Relaxed structures from a DFT study of these cases, among others:
- the reaction 1/2 N2(g) → N(surface) on initially bare Ge(100), with buckled dimers (p(2×2)), after adsorbing 1.6 N per nm²
- the reaction N(g) → N(surface) on initially bare Ge(100), with buckled dimers (p(2×2)), after adsorbing 1.6 N per nm²
- the reaction NH3(g) → N(surface) + 3/2 H2(g) on initially bare Ge(100), with buckled dimers (p(2×2)), after adsorbing 1.6 N per nm²
- the removal of one surface atom as Ge(g) on initially bare Ge(100), with buckled dimers (p(2×2)), after adsorbing 1.6 N per nm²
- the removal of one surface atom as Ge(g) on bare Ge(100), with buckled dimers (p(2×2))
- the reaction 1/2 N2(g) → N(surface) on initially bare Ge(100), with buckled dimers (p(2×2)), after adsorbing 3.1 N per nm²
- the reaction N(g) → N(surface) on initially bare Ge(100), with buckled dimers (p(2×2)), after adsorbing 3.1 N per nm²
- the reaction NH3(g) → N(surface) + 3/2 H2(g) on initially bare Ge(100), with buckled dimers (p(2×2)), after adsorbing 3.1 N per nm²

They can include metastable forms and reference structures, such as a clean host or a free molecule. Learned potentials proposed many of the starting structures, and made any amorphous part.

The surface at one coverage (Ge56H16N2), relaxed in r2SCAN+rVV10 with the first 32 atoms held:
74
Lattice="11.3135 0 0 0 11.3135 0 0 0 29" pbc="T T F"
H 3.683 0.842 2.007
H 9.322 0.855 2
H 4.815 1.974 2.007
H 10.459 1.992 2
H 0.855 3.665 2
H 6.498 3.683 2.007
H 1.992 4.802 2
H 7.63 4.815 2.007
H 3.665 6.511 2
H 9.34 6.498 2.007
H 4.802 7.649 2
H 10.472 7.63 2.007
H 0.842 9.34 2.007
H 6.511 9.322 2
H 1.974 10.472 2.007
H 7.649 10.459 2
Ge 2.828 0 2.938
Ge 8.485 0 2.938
Ge 0 2.828 2.938
Ge 5.657 2.828 2.938
Ge 2.828 5.657 2.938
Ge 8.485 5.657 2.938
Ge 0 8.485 2.938
Ge 5.657 8.485 2.938
Ge 1.414 1.414 4.353
Ge 7.071 1.414 4.353
Ge 4.243 4.243 4.353
Ge 9.899 4.243 4.353
Ge 1.414 7.071 4.353
Ge 7.071 7.071 4.353
Ge 4.243 9.899 4.353
Ge 9.899 9.899 4.353
Ge 8.415 8.548 5.744
Ge 11.302 0.015 5.768
Ge 2.817 2.834 5.752
Ge 8.521 2.802 5.768
Ge 0.017 5.642 5.753
Ge 5.651 5.663 5.765
Ge 2.857 8.454 5.765
Ge 5.665 11.303 5.767
Ge 9.861 7.112 7.019
Ge 4.234 1.406 7.126
Ge 7.099 4.247 7.114
Ge 1.429 9.887 7.106
Ge 1.417 4.216 7.219
Ge 9.927 1.42 7.267
Ge 4.258 7.057 7.256
Ge 7.037 9.926 7.29
Ge 11.276 8.465 8.418
Ge 2.778 0.034 8.521
Ge 5.71 2.794 8.488
Ge 8.497 5.724 8.453
Ge 0.031 2.843 8.724
Ge 2.937 5.525 8.674
Ge 8.528 11.296 8.725
Ge 5.636 8.464 8.755
Ge 1.122 6.744 9.784
Ge 9.867 4.399 9.967
Ge 1.512 1.42 10.104
Ge 7.186 1.58 10.097
Ge 4.311 4.054 10.099
Ge 7.278 7.146 10.11
Ge 10.06 9.848 10.07
Ge 4.052 9.888 10.126
N 11.008 5.783 10.63
Ge 4.954 0.76 10.874
Ge 6.45 4.975 10.86
Ge 1.75 9.503 11.262
N 1.141 7.777 11.41
Ge 8.208 3.367 11.638
Ge 3.249 2.406 11.661
Ge 10.659 7.212 11.725
Ge 0.144 11.295 11.655
Ge 8.563 8.646 11.768

The surface at one coverage (Ge56H16N4), relaxed in r2SCAN+rVV10 with the first 32 atoms held:
76
Lattice="11.3135 0 0 0 11.3135 0 0 0 29" pbc="T T F"
H 3.683 0.842 2.007
H 9.322 0.855 2
H 4.815 1.974 2.007
H 10.459 1.992 2
H 0.855 3.665 2
H 6.498 3.683 2.007
H 1.992 4.802 2
H 7.63 4.815 2.007
H 3.665 6.511 2
H 9.34 6.498 2.007
H 4.802 7.649 2
H 10.472 7.63 2.007
H 0.842 9.34 2.007
H 6.511 9.322 2
H 1.974 10.472 2.007
H 7.649 10.459 2
Ge 2.828 0 2.938
Ge 8.485 0 2.938
Ge 0 2.828 2.938
Ge 5.657 2.828 2.938
Ge 2.828 5.657 2.938
Ge 8.485 5.657 2.938
Ge 0 8.485 2.938
Ge 5.657 8.485 2.938
Ge 1.414 1.414 4.353
Ge 7.071 1.414 4.353
Ge 4.243 4.243 4.353
Ge 9.899 4.243 4.353
Ge 1.414 7.071 4.353
Ge 7.071 7.071 4.353
Ge 4.243 9.899 4.353
Ge 9.899 9.899 4.353
Ge 11.259 0.045 5.741
Ge 2.887 8.435 5.742
Ge 2.817 2.836 5.775
Ge 8.477 2.844 5.756
Ge 0.027 5.641 5.77
Ge 5.654 5.651 5.759
Ge 8.482 8.497 5.769
Ge 5.663 11.291 5.768
Ge 1.415 9.899 6.978
Ge 4.24 1.393 7.148
Ge 9.926 7.085 7.136
Ge 9.865 1.476 7.23
Ge 7.062 4.245 7.167
Ge 4.269 7.016 7.249
Ge 7.064 9.887 7.238
Ge 1.427 4.247 7.252
Ge 0.089 8.531 8.442
Ge 2.737 11.272 8.439
Ge 8.518 5.669 8.529
Ge 5.588 2.861 8.554
Ge 8.397 0.086 8.659
Ge 0.007 2.84 8.698
Ge 2.834 5.635 8.731
Ge 5.745 8.39 8.697
Ge 3.883 9.566 9.784
Ge 10.249 10.242 9.776
Ge 1.397 1.27 10.036
Ge 1.425 7.221 10.037
Ge 6.891 1.428 10.147
Ge 9.998 4.409 10.091
Ge 4.255 4.173 10.153
Ge 7.182 6.949 10.151
N 0.146 0.029 10.734
N 2.67 8.466 10.74
Ge 7.769 3.614 10.879
Ge 4.638 0.862 11.279
Ge 9.407 7.653 11.26
N 9.89 9.399 11.443
N 4.215 10.422 11.455
Ge 2.923 2.583 11.68
Ge 6.048 5.234 11.671
Ge 11.196 5.988 11.723
Ge 2.92 9.337 12.378
Ge 11.192 10.464 12.37

The surface at one coverage (Ge56H16N8), relaxed in r2SCAN+rVV10 with the first 32 atoms held:
80
Lattice="11.3135 0 0 0 11.3135 0 0 0 29" pbc="T T F"
H 3.683 0.842 2.007
H 9.322 0.855 2
H 4.815 1.974 2.007
H 10.459 1.992 2
H 0.855 3.665 2
H 6.498 3.683 2.007
H 1.992 4.802 2
H 7.63 4.815 2.007
H 3.665 6.511 2
H 9.34 6.498 2.007
H 4.802 7.649 2
H 10.472 7.63 2.007
H 0.842 9.34 2.007
H 6.511 9.322 2
H 1.974 10.472 2.007
H 7.649 10.459 2
Ge 2.828 0 2.938
Ge 8.485 0 2.938
Ge 0 2.828 2.938
Ge 5.657 2.828 2.938
Ge 2.828 5.657 2.938
Ge 8.485 5.657 2.938
Ge 0 8.485 2.938
Ge 5.657 8.485 2.938
Ge 1.414 1.414 4.353
Ge 7.071 1.414 4.353
Ge 4.243 4.243 4.353
Ge 9.899 4.243 4.353
Ge 1.414 7.071 4.353
Ge 7.071 7.071 4.353
Ge 4.243 9.899 4.353
Ge 9.899 9.899 4.353
Ge 8.507 2.799 5.702
Ge 5.649 5.664 5.673
Ge 2.826 8.471 5.743
Ge 5.63 0.024 5.806
Ge 2.818 2.825 5.817
Ge 0.042 5.646 5.805
Ge 8.483 8.515 5.794
Ge 11.311 11.309 5.756
Ge 7.05 4.226 6.973
Ge 4.244 7.009 7.099
Ge 1.463 9.923 7.145
Ge 9.912 1.445 7.155
Ge 9.979 7.144 7.18
Ge 4.194 1.393 7.276
Ge 1.405 4.212 7.321
Ge 7.048 9.92 7.251
Ge 8.513 5.591 8.312
Ge 5.649 2.956 8.467
Ge 5.497 8.49 8.569
Ge 8.524 0.049 8.673
Ge 0.049 2.659 8.737
Ge 2.976 5.604 8.685
Ge 0.049 8.607 8.668
Ge 2.71 11.311 8.73
Ge 6.893 6.777 9.65
Ge 9.658 4.083 9.826
Ge 2.071 7.626 9.81
Ge 7.245 1.788 9.89
Ge 10.531 10.607 9.992
Ge 3.925 9.614 10.144
Ge 4.528 4.315 10.214
Ge 1.1 1.055 10.387
N 8.274 3.17 10.726
N 5.996 5.517 10.775
N 10.271 5.402 11.027
Ge 7.942 9.56 11.01
N 6.088 1.171 11.239
N 7.785 7.652 11.182
Ge 0.38 6.503 11.415
N 9.625 10.02 11.588
Ge 7.073 4.109 11.808
Ge 5.798 10.776 11.894
Ge 9.076 6.474 11.987
Ge 5.1 2.514 12.245
Ge 6.253 6.755 12.447
N 10.559 7.446 12.564
Ge 10.969 9.292 12.656
N 7.761 5.539 12.832

The surface at one coverage (Ge56H16N8), relaxed in r2SCAN+rVV10 with the first 32 atoms held:
80
Lattice="11.3135 0 0 0 11.3135 0 0 0 29" pbc="T T F"
H 3.683 0.842 2.007
H 9.322 0.855 2
H 4.815 1.974 2.007
H 10.459 1.992 2
H 0.855 3.665 2
H 6.498 3.683 2.007
H 1.992 4.802 2
H 7.63 4.815 2.007
H 3.665 6.511 2
H 9.34 6.498 2.007
H 4.802 7.649 2
H 10.472 7.63 2.007
H 0.842 9.34 2.007
H 6.511 9.322 2
H 1.974 10.472 2.007
H 7.649 10.459 2
Ge 2.828 0 2.938
Ge 8.485 0 2.938
Ge 0 2.828 2.938
Ge 5.657 2.828 2.938
Ge 2.828 5.657 2.938
Ge 8.485 5.657 2.938
Ge 0 8.485 2.938
Ge 5.657 8.485 2.938
Ge 1.414 1.414 4.353
Ge 7.071 1.414 4.353
Ge 4.243 4.243 4.353
Ge 9.899 4.243 4.353
Ge 1.414 7.071 4.353
Ge 7.071 7.071 4.353
Ge 4.243 9.899 4.353
Ge 9.899 9.899 4.353
Ge 5.639 5.686 5.73
Ge 2.828 8.482 5.731
Ge 8.499 8.491 5.707
Ge 5.613 0.079 5.816
Ge 2.825 2.787 5.805
Ge 8.447 2.84 5.751
Ge 0.066 5.602 5.777
Ge 0.002 11.304 5.778
Ge 9.85 1.416 7.139
Ge 6.995 4.26 7.134
Ge 4.195 7.055 7.147
Ge 9.982 7.106 7.061
Ge 7.106 9.931 7.067
Ge 1.512 9.914 7.17
Ge 1.341 4.067 7.29
Ge 4.155 1.435 7.396
Ge 8.583 5.66 8.356
Ge 5.655 8.556 8.4
Ge 0.063 8.499 8.523
Ge 2.933 5.457 8.572
Ge 8.581 11.199 8.551
Ge 5.401 3.198 8.715
Ge 11.282 2.518 8.762
Ge 2.643 0 8.857
N 4.261 4.494 9.545
Ge 7.311 7.282 9.612
N 7.56 0.691 9.864
Ge 9.74 4.109 9.871
Ge 1.256 6.832 9.919
Ge 4.46 9.986 9.983
Ge 10.349 10.192 9.958
Ge 6.973 2.378 10.409
Ge 0.845 0.833 10.492
N 8.234 3.646 10.889
N 6.419 6.437 11.04
Ge 6.4 11.099 11.023
Ge 4.852 5.358 11.099
Ge 8.651 8.728 11.108
Ge 10.758 5.826 11.228
Ge 3.174 7.25 11.321
N 4.295 8.63 11.317
N 6.136 1.488 11.833
N 7.11 9.569 11.824
Ge 7.493 5.046 11.947
N 5.775 4.213 12.226
Ge 5.906 8.2 12.469
Ge 9.275 6.76 12.882
Ge 5.147 2.548 12.959

The surface at one coverage (Ge56H16N12), relaxed in r2SCAN+rVV10 with the first 32 atoms held:
84
Lattice="11.3135 0 0 0 11.3135 0 0 0 29" pbc="T T F"
H 3.683 0.842 2.007
H 9.322 0.855 2
H 4.815 1.974 2.007
H 10.459 1.992 2
H 0.855 3.665 2
H 6.498 3.683 2.007
H 1.992 4.802 2
H 7.63 4.815 2.007
H 3.665 6.511 2
H 9.34 6.498 2.007
H 4.802 7.649 2
H 10.472 7.63 2.007
H 0.842 9.34 2.007
H 6.511 9.322 2
H 1.974 10.472 2.007
H 7.649 10.459 2
Ge 2.828 0 2.938
Ge 8.485 0 2.938
Ge 0 2.828 2.938
Ge 5.657 2.828 2.938
Ge 2.828 5.657 2.938
Ge 8.485 5.657 2.938
Ge 0 8.485 2.938
Ge 5.657 8.485 2.938
Ge 1.414 1.414 4.353
Ge 7.071 1.414 4.353
Ge 4.243 4.243 4.353
Ge 9.899 4.243 4.353
Ge 1.414 7.071 4.353
Ge 7.071 7.071 4.353
Ge 4.243 9.899 4.353
Ge 9.899 9.899 4.353
Ge 8.457 2.845 5.734
Ge 5.659 5.67 5.682
Ge 8.47 8.507 5.673
Ge 5.604 0.08 5.825
Ge 2.824 2.793 5.817
Ge 0.06 5.615 5.788
Ge 2.846 8.459 5.758
Ge 0.018 11.278 5.815
Ge 9.897 7.109 7.02
Ge 9.882 1.478 7.14
Ge 6.978 4.245 7.093
Ge 4.295 7.036 7.116
Ge 7.102 9.925 7.066
Ge 1.395 4.124 7.313
Ge 1.466 9.802 7.252
Ge 4.143 1.423 7.423
Ge 8.504 5.658 8.314
Ge 5.71 8.525 8.447
Ge 3.096 5.449 8.541
Ge 8.56 11.265 8.481
Ge 11.148 8.486 8.575
Ge 5.436 3.201 8.725
Ge 0.025 2.578 8.783
Ge 2.632 11.253 8.869
N 4.366 4.51 9.579
Ge 7.378 7.278 9.736
N 7.502 0.649 9.825
Ge 9.768 4.206 9.787
N 2.293 6.467 9.818
Ge 10.288 10.339 9.903
Ge 4.409 9.882 10.01
Ge 0.558 6.863 10.268
Ge 6.998 2.33 10.375
Ge 0.863 0.851 10.498
N 8.32 3.586 10.887
N 10.639 5.531 10.886
Ge 6.324 11.075 10.996
N 6.449 6.367 11.116
Ge 4.8 5.35 11.22
Ge 8.653 8.952 11.185
Ge 3.06 7.197 11.346
N 4.211 8.629 11.419
N 6.144 1.47 11.81
Ge 7.412 4.899 11.826
N 1.276 7.561 11.875
N 7.046 9.608 11.91
Ge 9.528 6.253 12.117
N 5.784 4.161 12.316
N 9.818 8.009 12.408
Ge 5.781 8.274 12.553
Ge 0.253 8.804 12.789
Ge 5.163 2.461 12.984

The surface at one coverage (Ge56H16N12), relaxed in r2SCAN+rVV10 with the first 32 atoms held:
84
Lattice="11.3135 0 0 0 11.3135 0 0 0 29" pbc="T T F"
H 3.683 0.842 2.007
H 9.322 0.855 2
H 4.815 1.974 2.007
H 10.459 1.992 2
H 0.855 3.665 2
H 6.498 3.683 2.007
H 1.992 4.802 2
H 7.63 4.815 2.007
H 3.665 6.511 2
H 9.34 6.498 2.007
H 4.802 7.649 2
H 10.472 7.63 2.007
H 0.842 9.34 2.007
H 6.511 9.322 2
H 1.974 10.472 2.007
H 7.649 10.459 2
Ge 2.828 0 2.938
Ge 8.485 0 2.938
Ge 0 2.828 2.938
Ge 5.657 2.828 2.938
Ge 2.828 5.657 2.938
Ge 8.485 5.657 2.938
Ge 0 8.485 2.938
Ge 5.657 8.485 2.938
Ge 1.414 1.414 4.353
Ge 7.071 1.414 4.353
Ge 4.243 4.243 4.353
Ge 9.899 4.243 4.353
Ge 1.414 7.071 4.353
Ge 7.071 7.071 4.353
Ge 4.243 9.899 4.353
Ge 9.899 9.899 4.353
Ge 8.477 2.827 5.714
Ge 5.642 5.679 5.66
Ge 2.825 8.481 5.735
Ge 8.462 8.516 5.703
Ge 5.633 0.051 5.845
Ge 2.843 2.77 5.803
Ge 0.039 5.638 5.805
Ge 0.011 11.298 5.833
Ge 7.014 4.261 7.011
Ge 4.243 7.034 7.063
Ge 9.9 7.159 7.086
Ge 9.865 1.493 7.185
Ge 7.113 9.91 7.165
Ge 1.394 4.1 7.254
Ge 1.493 9.839 7.252
Ge 4.189 1.408 7.415
Ge 8.463 5.669 8.306
Ge 3.064 5.417 8.472
Ge 5.622 8.469 8.452
Ge 5.487 3.234 8.619
Ge 11.211 8.537 8.622
Ge 8.579 11.273 8.586
Ge 0.051 2.643 8.777
Ge 2.701 11.259 8.886
N 4.439 4.557 9.456
Ge 9.827 4.319 9.788
N 2.248 6.302 9.834
Ge 7.024 6.965 9.796
N 7.513 0.708 9.897
Ge 10.465 10.482 9.889
Ge 4.19 9.552 10.103
Ge 7.043 2.433 10.303
Ge 0.582 6.909 10.313
Ge 0.964 0.951 10.47
N 8.432 3.575 10.88
Ge 5.083 5.637 10.887
N 10.547 5.715 10.889
Ge 3.158 7.408 11.028
N 8.08 7.888 11.065
Ge 6.724 0.005 11.431
N 5.433 10.008 11.408
Ge 9.14 9.432 11.651
N 1.446 7.652 11.824
N 6.234 1.756 11.857
Ge 7.621 4.86 11.876
Ge 9.319 6.711 11.858
N 5.853 4.477 12.165
N 7.764 10.261 12.543
Ge 6.42 8.818 12.569
N 10.123 8.148 12.668
Ge 5.105 2.809 12.825
Ge 0.612 8.451 13.251

The surface at one coverage (Ge56H16N16), relaxed in r2SCAN+rVV10 with the first 32 atoms held:
88
Lattice="11.3135 0 0 0 11.3135 0 0 0 29" pbc="T T F"
H 3.683 0.842 2.007
H 9.322 0.855 2
H 4.815 1.974 2.007
H 10.459 1.992 2
H 0.855 3.665 2
H 6.498 3.683 2.007
H 1.992 4.802 2
H 7.63 4.815 2.007
H 3.665 6.511 2
H 9.34 6.498 2.007
H 4.802 7.649 2
H 10.472 7.63 2.007
H 0.842 9.34 2.007
H 6.511 9.322 2
H 1.974 10.472 2.007
H 7.649 10.459 2
Ge 2.828 0 2.938
Ge 8.485 0 2.938
Ge 0 2.828 2.938
Ge 5.657 2.828 2.938
Ge 2.828 5.657 2.938
Ge 8.485 5.657 2.938
Ge 0 8.485 2.938
Ge 5.657 8.485 2.938
Ge 1.414 1.414 4.353
Ge 7.071 1.414 4.353
Ge 4.243 4.243 4.353
Ge 9.899 4.243 4.353
Ge 1.414 7.071 4.353
Ge 7.071 7.071 4.353
Ge 4.243 9.899 4.353
Ge 9.899 9.899 4.353
Ge 5.598 0.042 5.631
Ge 11.255 5.699 5.631
Ge 8.539 2.782 5.786
Ge 2.816 2.87 5.755
Ge 2.882 8.438 5.786
Ge 8.473 8.527 5.755
Ge 5.658 5.633 5.885
Ge 0.002 11.29 5.885
Ge 1.346 4.364 7.019
Ge 7.003 10.021 7.019
Ge 4.281 1.435 7.085
Ge 9.938 7.092 7.085
Ge 7.103 4.109 7.249
Ge 1.446 9.766 7.249
Ge 9.878 1.408 7.419
Ge 4.221 7.065 7.419
Ge 8.755 5.471 8.435
Ge 3.098 11.127 8.435
Ge 7.825 0.456 8.545
Ge 2.168 6.112 8.545
Ge 6.009 2.321 8.588
Ge 0.353 7.978 8.588
Ge 11.253 3.204 8.651
Ge 5.596 8.861 8.651
N 10.188 4.591 9.356
N 4.531 10.248 9.356
N 1.284 2.834 10.015
N 6.941 8.49 10.015
Ge 2.1 1.128 10.262
Ge 7.756 6.785 10.262
Ge 2.079 4.48 10.442
Ge 7.736 10.136 10.442
Ge 10.44 0.304 10.835
Ge 4.86 2.7 10.838
Ge 4.783 5.961 10.835
Ge 10.517 8.357 10.838
N 3.871 4.29 11.016
N 9.528 9.946 11.016
Ge 10.266 5.176 11.141
N 6.562 5.626 11.107
Ge 4.61 10.832 11.141
N 0.906 11.282 11.107
N 3.761 1.22 11.217
N 9.418 6.877 11.217
N 0.802 5.369 11.597
N 6.459 11.025 11.597
N 6.3 2.771 11.994
N 9.168 3.972 12.044
N 0.643 8.428 11.994
N 3.511 9.629 12.044
Ge 7.307 1.292 12.133
Ge 1.65 6.949 12.133
Ge 9.745 2.312 12.559
Ge 7.214 4.47 12.583
Ge 4.088 7.969 12.559
Ge 1.558 10.126 12.583

The surface at one coverage (Ge56H16N16), relaxed in r2SCAN+rVV10 with the first 32 atoms held:
88
Lattice="11.3135 0 0 0 11.3135 0 0 0 29" pbc="T T F"
H 3.683 0.842 2.007
H 9.322 0.855 2
H 4.815 1.974 2.007
H 10.459 1.992 2
H 0.855 3.665 2
H 6.498 3.683 2.007
H 1.992 4.802 2
H 7.63 4.815 2.007
H 3.665 6.511 2
H 9.34 6.498 2.007
H 4.802 7.649 2
H 10.472 7.63 2.007
H 0.842 9.34 2.007
H 6.511 9.322 2
H 1.974 10.472 2.007
H 7.649 10.459 2
Ge 2.828 0 2.938
Ge 8.485 0 2.938
Ge 0 2.828 2.938
Ge 5.657 2.828 2.938
Ge 2.828 5.657 2.938
Ge 8.485 5.657 2.938
Ge 0 8.485 2.938
Ge 5.657 8.485 2.938
Ge 1.414 1.414 4.353
Ge 7.071 1.414 4.353
Ge 4.243 4.243 4.353
Ge 9.899 4.243 4.353
Ge 1.414 7.071 4.353
Ge 7.071 7.071 4.353
Ge 4.243 9.899 4.353
Ge 9.899 9.899 4.353
Ge 5.663 5.663 5.725
Ge 8.431 8.531 5.717
Ge 0.036 11.264 5.719
Ge 5.662 0.035 5.781
Ge 8.506 2.796 5.805
Ge 2.813 2.855 5.767
Ge 0.028 5.646 5.792
Ge 2.815 8.454 5.789
Ge 9.853 7.119 7.06
Ge 10.03 1.367 7.153
Ge 4.263 1.492 7.2
Ge 7.015 4.236 7.156
Ge 4.285 7.064 7.163
Ge 1.349 9.835 7.221
Ge 7.075 9.943 7.196
Ge 1.427 4.215 7.285
Ge 8.434 5.725 8.425
Ge 2.691 0.136 8.463
Ge 3.049 5.523 8.591
Ge 5.649 8.518 8.58
Ge 10.904 8.698 8.597
Ge 8.704 11.2 8.566
Ge 0.325 2.458 8.652
Ge 5.425 3.143 8.703
N 1.556 1.305 9.371
N 4.286 4.435 9.528
N 9.653 9.819 9.47
N 2.197 6.535 9.866
N 7.946 0.838 9.996
Ge 7.237 7.196 9.976
N 10.604 2.957 10.066
Ge 9.635 4.511 10.114
N 3.346 10.984 10.144
Ge 0.446 7.051 10.206
Ge 4.761 9.844 10.439
Ge 6.831 2.468 10.635
N 10.579 5.85 10.979
Ge 8.681 9.047 10.95
Ge 2.302 0.957 11.078
Ge 6.959 10.958 11.149
N 8.344 3.557 11.191
Ge 4.863 5.022 11.191
Ge 9.642 1.891 11.311
N 6.444 6.123 11.311
Ge 2.883 7.286 11.439
N 4.249 8.525 11.618
N 1.114 7.779 11.873
N 6.421 1.214 12.003
N 5.765 3.643 12.027
N 9.994 8.542 12.112
Ge 0.28 9.49 12.147
N 3.878 6.033 12.342
Ge 7.416 4.741 12.534
Ge 10.514 6.714 12.712
Ge 5.346 7.372 12.762
Ge 5.213 2.113 13.077

The surface at one coverage (Ge56H16N16), relaxed in r2SCAN+rVV10 with the first 32 atoms held:
88
Lattice="11.3135 0 0 0 11.3135 0 0 0 29" pbc="T T F"
H 3.683 0.842 2.007
H 9.322 0.855 2
H 4.815 1.974 2.007
H 10.459 1.992 2
H 0.855 3.665 2
H 6.498 3.683 2.007
H 1.992 4.802 2
H 7.63 4.815 2.007
H 3.665 6.511 2
H 9.34 6.498 2.007
H 4.802 7.649 2
H 10.472 7.63 2.007
H 0.842 9.34 2.007
H 6.511 9.322 2
H 1.974 10.472 2.007
H 7.649 10.459 2
Ge 2.828 0 2.938
Ge 8.485 0 2.938
Ge 0 2.828 2.938
Ge 5.657 2.828 2.938
Ge 2.828 5.657 2.938
Ge 8.485 5.657 2.938
Ge 0 8.485 2.938
Ge 5.657 8.485 2.938
Ge 1.414 1.414 4.353
Ge 7.071 1.414 4.353
Ge 4.243 4.243 4.353
Ge 9.899 4.243 4.353
Ge 1.414 7.071 4.353
Ge 7.071 7.071 4.353
Ge 4.243 9.899 4.353
Ge 9.899 9.899 4.353
Ge 5.661 5.668 5.691
Ge 8.454 8.502 5.698
Ge 5.635 0.063 5.789
Ge 2.83 2.815 5.758
Ge 8.497 2.793 5.801
Ge 0.05 5.633 5.774
Ge 2.814 8.478 5.797
Ge -0.001 11.299 5.782
Ge 9.928 7.133 7.042
Ge 7.009 4.25 7.102
Ge 4.28 7.031 7.126
Ge 7.075 9.927 7.107
Ge 1.394 4.124 7.236
Ge 9.956 1.399 7.269
Ge 4.255 1.517 7.275
Ge 1.35 9.857 7.259
Ge 8.604 5.596 8.309
Ge 2.606 0.207 8.542
Ge 3.009 5.444 8.486
Ge 5.681 8.509 8.493
Ge 8.62 11.114 8.571
Ge 5.443 3.219 8.71
Ge 10.979 8.636 8.678
Ge 0.192 2.592 8.816
N 9.726 9.839 9.439
N 1.444 1.353 9.524
N 4.308 4.509 9.508
N 2.107 6.455 9.714
Ge 7.366 7.144 9.744
N 7.578 0.585 9.859
Ge 9.828 4.268 9.962
N 3.242 10.875 10.198
Ge 7.048 2.313 10.338
Ge 0.446 6.941 10.396
Ge 4.367 9.395 10.392
N 8.284 3.621 10.845
N 10.55 5.656 11.021
Ge 4.751 5.351 11.146
N 6.353 6.346 11.09
Ge 3.078 7.274 11.091
Ge 2.087 0.72 11.202
N 8.403 7.831 11.246
Ge 9.389 9.412 11.198
N 5.835 9.639 11.507
Ge 6.878 11.144 11.451
N 1.411 7.69 11.84
N 6.273 1.521 11.86
Ge 7.416 4.883 11.986
N 5.67 4.13 12.212
N 8.406 10.572 12.261
Ge 6.685 8.079 12.427
N 10.765 9.666 12.422
Ge 9.496 6.441 12.46
Ge 5.059 2.466 12.86
Ge 1.176 9.185 12.89
Ge 9.799 10.972 13.425
